formula & space group & functional & result \\
\hline
cubic Pt3Se4 & Fd-3m, No. 227 & DFT (r2SCAN) & average volume per atom 20.8 Å³ per atom \\
orthorhombic PdNaCsAs2 & Cmcm, No. 63 & r2SCAN+rVV10 & number of electrons in occupied 4p states per As atom 3.9; normalized first moment of the occupied As 4p projected density of states about the VBM -2.64 eV \\
rhombohedral AlZnPd2Sc4 & R-3m, No. 166 & DFT (r2SCAN) & real part of the dielectric function at 633 nm 0.16; imaginary part of the dielectric function at 633 nm 8.7 \\
monoclinic Rh3Ca2As2 & C2/m, No. 12 & DFT (r2SCAN) & ρλ along the worst axis 36.9 ×10⁻¹⁶ Ω m² \\
hexagonal Al2Pd3Ca & P6/mmm, No. 191 & DFT (r2SCAN) & avg. Bader vol. (Ca) 14.3 Å^3; avg. Bader vol. (Pd) 25.1 Å^3; avg. Bader vol. (Al) 8.4 Å^3 \\
rhombohedral InIr8La3 & R3m, No. 160 & DFT (r2SCAN) & number of electrons in occupied 5d states per La atom 2.3; DOS-weighted average of E − EF over occupied La 5d states -3.03 eV; number of electrons in occupied 4f states per La atom 0.3; DOS-weighted average of E − EF over occupied La 4f states -1.88 eV; number of electrons in occupied 5d states per Ir atom 7.9; DOS-weighted average of E − EF over occupied Ir 5d states -2.67 eV \\
monoclinic TaHg3Se2F6 & C2/m, No. 12 & r2SCAN+rVV10 & electron effective mass along [010] 0.86 m0; electron m* at 12° relative to the a axis 1.9 m0; electron mass 12° off the ab-plane normal 3.2 m0 \\
Rb3Co2Br8 & R-3m & r2SCAN+U+rVV10 & transport spin polarization 100 % \\
orthorhombic Mo5Ta6Sb & Immm, No. 71 & DFT (r2SCAN) & DOS at EF 0.46 per eV per atom \\
monoclinic SnHg2S & P2_1/m, No. 11 & r2SCAN+rVV10 & bare intraband plasma frequency ħω_p 3.00 eV; minimum unscreened ħω_p over polarizations 2.06 eV; lowest plasmon frequency 12.37 eV; solar absorptance at zero transmittance 51 %; visible transmittance T_vis at a film thickness of 10 nm 23 %; width of the hyperbolic frequency range 0.00 eV \\
monoclinic MnFe7P8O32 & Pm, No. 6 & r2SCAN+U shifted to the HSE06 gap & photon energy at which the direct absorption coefficient reaches 1 μm⁻¹ 3.55 eV; calculated optical absorption onset relative to Eg 0.32 eV; photon energy at which the direct absorption coefficient reaches 10 μm⁻¹ 4.34 eV; optical absorption coefficient for vertical transitions at a wavelength of 589 nm 0.00 per μm; theoretical maximum power conversion efficiency of a 0.5 μm thick solar cell from direct absorption 1.7 % \\
MgFe2F6 & Pnnm & r2SCAN+U shifted to the HSE06 gap & refractive index along the a axis at 589 nm 1.46; refractive index along the b axis at 589 nm 1.49; refractive index for 589 nm light polarised parallel to the c-axis 1.48 \\
tetragonal ScAgTe2 & P-42_1m, No. 113 & r2SCAN+rVV10 & B/G 2.22; compressional wave velocity 3.69 km s⁻¹; transverse wave speed cT 1.96 km s⁻¹; average sound velocity 2.19 km s⁻¹; T_Debye 219 K; minimum lattice thermal conductivity 0.48 W/m·K \\
fresnoite-type N2H8V3O8 & - & hybrid DFT (HSE06) & calculated Eg^dir 2.94 eV \\
orthorhombic Sn6NiLa2 & Amm2, No. 38 & DFT (r2SCAN) & ΔHf -0.58 eV atom⁻¹ \\
rhombohedral SrRa2PoO6 & R-3, No. 148 & DFT (r2SCAN) & calculated band gap 2.33 eV \\